{"formula": "K2Tl2SeS", "sg": "P2_1/c, monoclinic", "case": "2 + 2 superlattice", "xc": "PET-OMat-S (machine-learned potential)", "bulk modulus B [GPa]": 13}
{"formula": "GaInCu2Ag2Sc2", "sg": "P-4m2, tetragonal", "case": "2 + 2 superlattice", "xc": "PET-MAD-S 1.6 (machine-learned potential)", "volume [Å³ per atom]": 17}
{"formula": "Po3AsP", "sg": "P2/c, monoclinic", "case": "2 + 2 superlattice", "xc": "rev-vdW-DF2", "volume [Å³ per atom]": 30}
{"formula": "Ni3GeTe2", "case": "two-dimensional crystal", "xc": "rVV10", "near-Fermi-level density of states (DOS, window half-width ≈ 0.2 eV) [states/eV per atom]": 0.634}